{"compound": "AlN(0001) with 3/4 ML of F (1 ML = one per top-layer Al atom)", "system": "surface Al atom (bonded to F and 3 N; 1.7 Å below the adsorbate-free surface's top heavy atom) beside reacted SiMe3Cl (split into C3H9Si (on F) and Cl (on Al)), areal coverage of 1.00 per square nanometer", "method": "r²SCAN ΔSCF on r²SCAN+rVV10 geometries", "remark": "its lab check passed, but had no case like this; the slab has an unscreened polarization field; the slab's own field lowers the top's lines by roughly 0.55 eV against the substrate's; its calibration, in a metal, may not carry over; other products may be lower", "Al 2p3/2 binding energy (referenced to the vacuum level of the adsorbate-free surface, calibrated to one measured line) [eV]": 79.65}
{"compound": "pristine aluminum (111) substrate", "system": "surface Al atom (bonded to 9 Al, and to O of the adsorbate; 0.1 Å above the adsorbate-free surface's top heavy atom; one of 3 alike) beside reacted N2O (split into N2 (with no bond to the surface) and O (on Al)), areal coverage of 0.91 per square nanometer", "method": "RPBE ΔSCF on r²SCAN+rVV10 geometries", "remark": "its lab check passed, but had no case like this; other products may be lower", "binding energy of the Al 2p3/2 photoemission line (zero at the Fermi level, calibrated using one measured line) [eV]": 73.13, "XPS chemical shift of Al 2p3/2 from the substrate component [eV]": 0.48}
{"compound": "amorphous Al2O3 with 7.2 OH per nm²", "system": "Al atom (in C2H6Al; bonded to 2 C, and to 2 O of the surface) of the adsorbed product of the step O-H* + AlMe3 → O-AlMe2* + CH4, coverage 0.90 per nm²", "method": "r²SCAN ΔSCF on r²SCAN+rVV10 geometries", "remark": "its lab check passed, but had no case like this; one small patch, and a learned potential made the glass; the surface is metastable, as it has a lower form; its calibration, in a metal, may not carry over; the product may have lower forms", "Al 2p3/2 binding energy (referenced to the vacuum level of the adsorbate-free surface, calibrated to one measured line) [eV]": 78.61}